Computed values

The reaction Si-O + H2 → Si-H + H-O of one molecule with one Si-O bond in fluorinated silicate glass (SiOF) containing 7 at.% F (Si₃₆F₈O₆₈ cell) (lowest obtained in a survey of bonds of the same type) was studied in r2SCAN on r2SCAN+rVV10 geometries (remark: barely checked against measurements; the glass is a bond-switching model; probably about 0.2 eV too low, to judge by coupled cluster on molecules), where its transition-state energy relative to the gas-phase molecule and pristine glass equals 2.31 eV. The reaction O-H* + Ru(EtCp)2 → O-Ru(EtCp)* + EtCpH (Ru(EtCp)2 = bis(ethylcyclopentadienyl)ruthenium) at a full inhibitor layer of (dimethylamino)trimethylsilane (bound by SiMe3(NMe2) + H* → SiC3H9* + C2H7N; 2.5 per nm²) on disordered RuO2 layer on Ru(0001), with 3.8 OH per nm² (a model of ruthenium's native oxide) (1.57 nm² cell) was studied in r2SCAN+rVV10 (remark: not checked against measurements; a lower path may exist; a surface atom is drawn up, over an unknown barrier; an unconfirmed saddle; one patch of a glass that a learned potential made), where its transition-state energy referenced to the reactants at infinite separation equals 2.72 eV, its barrier height measured from the adsorbed state equals 3.43 eV and its transition-state energy difference between the inhibited and uninhibited surfaces (inhibited − uninhibited, each at its best site) equals 2.44 eV. The reaction Ru(tmm)(CO)3 → Ru(tmm)(CO)2* + CO (Ru(tmm)(CO)3 = tricarbonyl(trimethylenemethane)ruthenium) at a full inhibitor layer of 1,3-dimethylimidazol-2-ylidene (bound by IMe + H* → C5H9N2*; 0.7 per nm²) on methylated amorphous SiO₂ as a model for SiOCH, with 2.8 Si–CH₃ nm⁻² and 1.4 OH nm⁻² (surface cell area 1.45 nm²) was studied in optB88-vdW//r2SCAN+rVV10 (remark: not checked against measurements; an unconfirmed saddle; one patch of a glass that a learned potential made; the slab may have a lower form), where its transition-state energy referenced to the reactants at infinite separation equals 0.88 eV, its barrier height measured from the adsorbed state equals 1.58 eV and its transition-state energy difference between the inhibited and uninhibited surfaces (inhibited − uninhibited, each at its best site) equals -0.06 eV. The reaction [C4H9S]* + Mo(NtBu)2(NMe2)2 → NMe2* + [C4H9S]Mo(NtBu)2(NMe2) (Mo(NtBu)2(NMe2)2 = bis(tert-butylimido)bis(dimethylamido)molybdenum) at a full inhibitor layer of butanethiol (bound by BuSH → C4H9S* + ½ H2; 5.9 per nm²), less one molecule per cell, on clean Mo(110) (surface cell area 1.54 nm²) was studied in optB88-vdW//r2SCAN+rVV10 (remark: not checked against measurements; an inhibitor lifts off the surface, over an unknown barrier; from a constrained structure, not a true saddle), where its transition-state energy referenced to the reactants at infinite separation equals 5.09 eV. Within ωB97M-V//r2SCAN+rVV10, the reaction Ru(tmm)(CO)3 → Ru(tmm)(CO)2* + CO (Ru(tmm)(CO)3 = tricarbonyl(trimethylenemethane)ruthenium) at a full inhibitor layer of HCOOH (bound by HCOOH + NH2* → CHO2* + NH3; 4.3 per nm²) on a-Si₃N₄ surface bearing 4.3 NH₂ groups and 4.3 NH groups per nm² (surface cell area 1.16 nm²) (remark: not checked against measurements; an unconfirmed saddle; its edge-sharing tetrahedra may be unusually reactive; one patch of a glass that a learned potential made; the slab has a lower form) is found to have a transition-state energy referenced to the reactants at infinite separation of 0.98 eV, a barrier height measured from the adsorbed state of 1.65 eV and a transition-state energy difference between the inhibited and uninhibited surfaces (inhibited − uninhibited, each at its best site) of 0.13 eV. The reaction AlEt3 → AlEt2* + Et* (AlEt3 = triethylaluminium) on clean W(110) (surface cell area 1.13 nm²) was studied in r2SCAN+rVV10 (remark: this method missed its lab check on barriers; a lower path may exist; the saddle may be that of another motion), where its transition-state energy referenced to the reactants at infinite separation equals -2.72 eV and its largest step barrier relative to a minimum on the path equals 0.16 eV. The reaction Ru(EtCp)(dmpd) → Ru(EtCp)* + dmpd* (Ru(EtCp)(dmpd) = (2,4-dimethylpentadienyl)(ethylcyclopentadienyl)ruthenium) at a full inhibitor layer of aniline (bound by aniline → C6H6N* + ½ H2; 4.5 per nm²) on bare TiN(100) slab (surface cell area 1.78 nm²) was studied in rev-vdW-DF2//r2SCAN+rVV10 (remark: not checked against measurements; a surface atom is drawn up, over an unknown barrier; from a constrained structure, not a true saddle; its electronic state is in doubt), where its transition-state energy referenced to the reactants at infinite separation equals 6.17 eV, its barrier height measured from the adsorbed state equals 6.65 eV and its transition-state energy difference between the inhibited and uninhibited surfaces (inhibited − uninhibited, each at its best site) equals 5.80 eV. Within rev-vdW-DF2//r2SCAN+rVV10, the reaction O-H* + MoCl5 → O-MoCl4* + HCl at a full inhibitor layer of 1,3-diisopropylimidazol-2-ylidene (bound by IiPr → IiPr*; 0.9 per nm²) on amorphous Al2O3 with 7.2 OH per nm² (1.11 nm² cell) (remark: not checked against measurements; one patch of a glass that a learned potential made; the slab has a lower form) is found to have a transition-state energy referenced to the reactants at infinite separation of -1.35 eV, a barrier height measured from the adsorbed state of 0.53 eV, a transition-state energy difference between the inhibited and uninhibited surfaces (inhibited − uninhibited, each at its best site) of -0.33 eV, an energy of the adsorbed products relative to the separated reactants of -2.20 eV and a ΔEr for non-interacting reactants going to non-interacting products of -1.82 eV. Within optB88-vdW//r2SCAN+rVV10, the reaction [C4H9O3P]H* + HfCl4 → [C4H9O3P]HfCl3* + HCl at a full inhibitor layer of butylphosphonic acid (bound by BuPO3H2 + H* → PC4H10O3* + H2; 5.1 per nm²), less one molecule per cell, on H/Si(100)-(2×1) at one H per dimer atom (surface cell area 1.18 nm²) (remark: not checked against measurements; from a constrained structure, not a true saddle; the products lie above the transition state) is found to have a transition-state energy referenced to the reactants at infinite separation of -0.06 eV. The reaction O-H* + MoO2Cl2 → O-MoO2Cl* + HCl at a full inhibitor layer of (dimethylamino)trimethylsilane (bound by SiMe3(NMe2) + H* → SiC3H9* + C2H7N; 3.9 per nm²), less one molecule per cell, on a-Ta₂O₅ with an OH site density of 4.7 sites/nm² (surface cell area 1.27 nm²) was studied in rev-vdW-DF2//r2SCAN+rVV10 (remark: not checked against measurements; one patch of a glass that a learned potential made; the slab has a lower form), where its transition-state energy referenced to the reactants at infinite separation equals 0.25 eV, its barrier height measured from the adsorbed state equals 0.85 eV, its transition-state energy difference between the inhibited and uninhibited surfaces (inhibited − uninhibited, each at its best site) equals 1.38 eV, its energy of the adsorbed products relative to the separated reactants equals -0.49 eV and its ΔEr for non-interacting reactants going to non-interacting products equals -0.18 eV. The reaction Hf(NMe2)4 → HfC8H24N4(H)* (in which the surface's O-H bond parts, with what it took from the surface in brackets; Hf(NMe2)4 = tetrakis(dimethylamido)hafnium) at a full inhibitor layer of hexanethiol (bound by HexSH + OH* → C6H13S* + H2O; 4.2 per nm²), less one molecule per cell, on a-HfO₂ with an OH site density of 6.7 sites/nm² (surface cell area 1.19 nm²) was studied in HSE06-D3(BJ)//r2SCAN+rVV10 (remark: not checked against measurements; from a constrained structure, not a true saddle; one patch of a glass that a learned potential made; the reference layer relaxed to a lower form; the top may be a constrained point on the way into the layer), where its transition-state energy referenced to the reactants at infinite separation equals -0.42 eV and its transition-state energy difference between the inhibited and uninhibited surfaces (inhibited − uninhibited, each at its best site) equals 2.06 eV. Within rev-vdW-DF2//r2SCAN+rVV10, the reaction Ru(tmm)(CO)3 → Ru(tmm)(CO)2* + CO (Ru(tmm)(CO)3 = tricarbonyl(trimethylenemethane)ruthenium) at a full inhibitor layer of acetic acid (bound by AcOH + OH* → C2H3O2* + H2O; 5.7 per nm²) on wurtzite CoO(0001) with 5.7 bridging OH per nm² (a model of cobalt's native oxide) (1.40 nm² cell) (remark: not checked against measurements; from a constrained structure, not a true saddle; this method nearly closes the oxide's gap) is found to have a transition-state energy referenced to the reactants at infinite separation of 5.06 eV, a barrier height measured from the adsorbed state of 5.42 eV and a transition-state energy difference between the inhibited and uninhibited surfaces (inhibited − uninhibited, each at its best site) of 4.15 eV. The reaction Si-C + H2O → Si-OH + H-C of one molecule with one Si-C bond in a-SiOCN (11 at.% H, Si₄₀O₄₀N₁₈C₁₀H₁₄ supercell) (single representative site, bond length 1.88 Å, nearest neighbors 2 O, 1 N and 1 C for the attacked Si and 2 H and 2 Si for the leaving C, whose other bonds lie at 106°, 106° and 129° to the breaking bond) was studied in rev-vdW-DF2 on r2SCAN+rVV10 geometries (remark: barely checked against measurements; the glass is a bond-switching model; probably about 0.2 eV too low, to judge by coupled cluster on molecules), where its transition-state energy relative to the gas-phase molecule and pristine glass equals 1.72 eV and its activation energy relative to the molecule's lowest-energy state next to the bond equals 2.05 eV. The reaction Si-H + H2 → Si-H + H2 of one molecule with one Si-H bond in a-SiC:H with 42 at.% H (modeled as Si₄₀C₄₄H₆₀) (at one Si–H bond of length 1.5 Å chosen for an energetically low product, with nearest neighbours 1 H and 3 C for the attacked atom and 1 Si for the leaving atom) was studied in r2SCAN on r2SCAN+rVV10 geometries (remark: barely checked against measurements; the glass is a bond-switching model; other bonds change too; probably about 0.2 eV too low, to judge by coupled cluster on molecules), where its transition-state energy relative to the gas-phase molecule and pristine glass equals 2.75 eV and its activation energy relative to the molecule's lowest-energy state next to the bond equals 2.73 eV. Within optB88-vdW//r2SCAN+rVV10, the reaction O-H* + Hf(NMe2)4 → O-Hf(NMe2)3* + HNMe2 (Hf(NMe2)4 = tetrakis(dimethylamido)hafnium) at a full inhibitor layer of acetic acid (bound by AcOH + OH* → C2H3O2* + H2O; 3.4 per nm²), less one molecule per cell, on amorphous WO3 with 4.1 OH per nm² (a model of tungsten's native oxide) (1.46 nm² cell) (remark: not checked against measurements; from a constrained structure, not a true saddle; may be too low, as electrons probably enter the slab's coarsely sampled conduction band; one patch of a glass that a learned potential made; the constraint may raise the top) is found to have a transition-state energy referenced to the reactants at infinite separation of -0.97 eV, a barrier height measured from the adsorbed state of 0.73 eV and a transition-state energy difference between the inhibited and uninhibited surfaces (inhibited − uninhibited, each at its best site) of 0.49 eV. Within optB88-vdW//r2SCAN+rVV10, the reaction HfCp2Cl2 → Hf(C5H5)Cl2* + C5H5* (HfCp2Cl2 = dichlorobis(cyclopentadienyl)hafnium) on bare Pt(111) (1.07 nm² cell) (remark: r2SCAN+rVV10 missed its lab check on barriers; its electronic state is in doubt; the saddle covers only part of the step; the saddle may be that of another motion) is found to have a transition-state energy referenced to the reactants at infinite separation of -0.91 eV. The reaction HfCp(NMe2)3 → Hf(C5H5)(NMe2)2* + NMe2* (HfCp(NMe2)3 = (cyclopentadienyl)tris(dimethylamido)hafnium) at a full inhibitor layer of CF3COOH (bound by CF3COOH → C2O2F3* + ½ H2; 6.1 per nm²) on clean Cu(111) (surface cell area 1.48 nm²) was studied in optB88-vdW//r2SCAN+rVV10 (remark: not checked against measurements; a lower path may exist; from a constrained structure, not a true saddle; the inhibitors move aside, over an unknown barrier), where its transition-state energy referenced to the reactants at infinite separation equals 4.75 eV and its transition-state energy difference between the inhibited and uninhibited surfaces (inhibited − uninhibited, each at its best site) equals 5.15 eV. Within rev-vdW-DF2 on r2SCAN+rVV10 geometries, the reaction Ga-O + H2O → Ga-OH + H-O of one molecule with one Ga-O bond in vitreous Ga₂O₃ (attack at the Ga of one GaO4 unit, 1.84 Å bond taken as typical, leaving O shared by 3 Ga at 114° and 114° to this bond) (remark: barely checked against measurements; a learned potential made the glass; other bonds change too; probably about 0.2 eV too low, to judge by coupled cluster on molecules; the search is unsure in glasses with a metal; the attacked bond doesn't fully break) is found to have a transition-state energy relative to the gas-phase molecule and pristine glass of 2.02 eV and an activation energy relative to the molecule's lowest-energy state next to the bond of 1.44 eV. The reaction Si-N + HF → Si-F + H-N of one molecule with one Si-N bond in a-SiN:H with 20 at.% H (Si₄₄N₆₂H₂₆ model) (attack at the Si of one SiN4 unit, 1.8 Å bond taken as typical, leaving N shared by 3 Si at 113° and 140° to this bond) was studied in r2SCAN+rVV10 (remark: barely checked against measurements; the glass is a bond-switching model; probably about 0.2 eV too low, to judge by coupled cluster on molecules; the attacked bond doesn't fully break; a higher saddle may lie on the way), where its transition-state energy relative to the gas-phase molecule and pristine glass equals 0.95 eV and its activation energy relative to the molecule's lowest-energy state next to the bond equals 1.22 eV. The reaction Hf-N + NH3 → Hf-NH2 + H-N of one molecule with one Hf-N bond in amorphous Hf2Si2O5N2 (at one 2.38 Å bond picked as typical, with the attacked Hf bonded to 4 O and 2 N, and the leaving N to 2 Si and 2 Hf at angles of 94°, 96° and 141° to the bond) was studied in r2SCAN on r2SCAN+rVV10 geometries (remark: barely checked against measurements; a learned potential made the glass; other bonds change too; probably about 0.2 eV too low, to judge by coupled cluster on molecules; the search is unsure in glasses with a metal; the highest of 2 saddles), where its transition-state energy relative to the gas-phase molecule and pristine glass equals 2.16 eV and its activation energy relative to the molecule's lowest-energy state next to the bond equals 1.84 eV. The reaction P=O + HF → P(F)-OH of one molecule with one P=O bond in borophosphosilicate glass with a 3:2:14 molar ratio of boron to phosphorus to silicon (model composition Si₂₈B₆P₄O₇₅) (lowest obtained in a survey of bonds of the same type) was studied in r2SCAN+rVV10 (remark: barely checked against measurements; the glass is a bond-switching model; probably about 0.2 eV too low, to judge by coupled cluster on molecules), where its transition-state energy relative to the gas-phase molecule and pristine glass equals -0.03 eV. Within PBE0-D3(BJ) on r2SCAN+rVV10 geometries, the reaction Si-O + HF → Si-F + H-O of one molecule with one Si-O bond in amorphous Zn2SiO4 (at one 1.65 Å bond picked as typical, with the attacked Si bonded to 4 O, and the leaving O to 1 Si and 2 Zn at angles of 117° and 134° to the bond) (remark: barely checked against measurements; a learned potential made the glass; other bonds change too; probably about 0.2 eV too low, to judge by coupled cluster on molecules; the search is unsure in glasses with a metal; the highest of 3 saddles) is found to have a transition-state energy relative to the gas-phase molecule and pristine glass of 0.99 eV. Within rev-vdW-DF2//r2SCAN+rVV10, the reaction [C7H5O]* + HfCp(NMe2)3 → NMe2* + [C7H5O]Hf(C5H5)(NMe2)2* (HfCp(NMe2)3 = (cyclopentadienyl)tris(dimethylamido)hafnium) at a full inhibitor layer of benzaldehyde (bound by benzaldehyde → C7H5O* + ½ H2; 2.5 per nm²) on bare Ru(0001) (1.57 nm² cell) (remark: not checked against measurements; a higher saddle may lie on the way; a surface atom is drawn up, over an unknown barrier; from a constrained structure, not a true saddle) is found to have a transition-state energy referenced to the reactants at infinite separation of 1.50 eV and a barrier height measured from the adsorbed state of 2.36 eV. Within rev-vdW-DF2//r2SCAN+rVV10, the reaction O-H* + MoO2Cl2 → O-MoO2Cl* + HCl at a full inhibitor layer of acetylacetone (enol) (bound by Hacac + OH* → C5H7O2* + H2O; 2.0 per nm²), less one molecule per cell, on a-TiO₂ with an OH site density of 4.1 sites/nm² (surface cell area 1.46 nm²) (remark: not checked against measurements; from a constrained structure, not a true saddle; one patch of a glass that a learned potential made) is found to have a transition-state energy referenced to the reactants at infinite separation of -0.24 eV, a barrier height measured from the adsorbed state of 0.65 eV and a transition-state energy difference between the inhibited and uninhibited surfaces (inhibited − uninhibited, each at its best site) of 0.38 eV.